Compound, Symmetry, System, experiment, Functional, Remark, Result
Ti2CrZn, P4/mmm, -, -, SCAN, -, mean atomic volume 14.5 Å³ per atom
ScNaV2O7, C2, -, -, PBEsol+U, -, theoretical VBM–CBM gap 3.38 eV
CuAlF4, P-43m, -, -, LDA, doubtful: the cell is unstable against strain in DFT, elastic stiffness coefficient c11 81.03 GPa; elastic stiffness coefficient c12 83.64 GPa; elastic stiffness coefficient c44 -75.46 GPa
Mg7CuO8, P4/mmm, -, -, PBEsol, -, mean atomic volume 9.3 Å³ per atom
NaLaRuH6, F-43m, -, -, PBEsol+U+SOC, -, average electron effective mass 0.69 mₑ
MnAuCu, I4mm, -, -, LDA, doubtful: it includes the strain energy of another functional's geometry, heat of formation 0.12 eV per atom
TiVN2, R-3m, "(0001) biaxial strain, ε∥ = -2.25%, ε⊥ = 0", -, PBEsol, -, N(E) within ~0.2 eV of EF 0.547 states/eV per atom; elastic strain energy 22.24 meV per atom; average in-plane stress (tensile positive) -18.39 GPa
Ag2ZnSnS3Te, Cm, under +3% shear between [100] and [010], -, MN15, -, theoretical smallest valence-to-conduction band gap at the same k-point 2.310 eV
MgCN2, R-3m, -3% axial strain in the [0001] direction, -, PBEsol, -, mean atomic volume 10.8 Å³ per atom
Fe5In, Cmmm, -, -, MACE-MPA-0 (machine-learned potential), -, Voigt–Reuss–Hill shear modulus 66.91 GPa; E_Hill 174.9 GPa; ν_VRH 0.307; longitudinal sound speed in the polycrystalline material 5.413 km/s; isotropic aggregate VS 2.857 km/s; Debye temperature from elastic constants 401.3 K
CH7Ga3O, P-1, -2.4% biaxial strain in the (010) plane, -, HSE06+D3(BJ), -, theoretical smallest valence-to-conduction band gap at the same k-point 3.742 eV
Hf5TiRh4, P4/mmm, -, -, PBEsol, -, heat of formation -0.70 eV per atom
AgGaClBr3, P1, -, -, PBEsol, -, "density 4.013 g/cm3; mean nearest-neighbour distance 2.337 Å; unit-cell parameter a 5.914 Å; lattice parameter b 6.003 Å; unit-cell parameter c 6.717 Å; ⟨dNN⟩ (Ag site, 4-fold coordination) 2.630 Å"
Al4CO4, Cmc2_1, -0.5% axial strain in the [100] direction, "unstrained Al4CO4 (orthorhombic): refractive index = 2.01 (at 589 nm, greatest principal value)", PBEsol, -, E_onset (α = 10 μm⁻¹) 5.066 eV; power reflection coefficient at 589 nm 9.895 %; refractive index at a wavelength of 589 nm 1.918; extinction coefficient at 589 nm 0.000; refractive index at a wavelength of 193 nm 2.367; extinction coefficient at 193 nm 0.800
AsF3, Fm-3m, -, -, GW (G0W0 from PBE), -, theoretical smallest valence-to-conduction band gap at the same k-point 3.530 eV
AsTe, Fm-3m, +0.5% axial strain in the [001] direction, -, r2SCAN, -, "N(E) within ~0.2 eV of EF 0.482 states/eV per atom; Fermi-surface average of vF 15.86 10⁵ m/s; elastic strain energy 0.229 meV per atom; σ (uniaxial, tension positive) 0.624 GPa"
DyAgCu3Au, R3m, -, -, PBEsol, -, spin polarisation near the Fermi level -65.47 %; largest local spin magnetic moment μ_spin 4.658 Bohr magnetons
NbV5C2As2, Amm2, -, -, PET-OMat-S (machine-learned potential), without LO-TO splitting, highest optical phonon frequency at Γ 735 cm^-1
CO2, Pbcn, -, -, HSE06+D3, -, theoretical VBM–CBM gap 8.33 eV
Al6N2P3As, P3m1, at 8 GPa, -, r2SCAN, -, power reflection coefficient at 589 nm 24.26 %; refractive index at a wavelength of 589 nm 2.941; extinction coefficient at 589 nm 0.037; refractive index at a wavelength of 193 nm 2.205; extinction coefficient at 193 nm 2.674
CsAsCl6, R-3m, -, -, r2SCAN, -, heat of formation -1.05 eV per atom
MnRhCoGe, F-43m, -1% axial strain in the [111] direction, -, PBEsol, -, mean atomic volume 12.4 Å³ per atom
Cu3Mg, Pm-3m, -, -, HSE06, -, theoretical VBM–CBM gap 0.00 eV
Pd6AuCu, P4/mmm, -2.4% axial strain in the [001] direction, -, r2SCAN, -, mean lateral strain ε_lat 1.062 %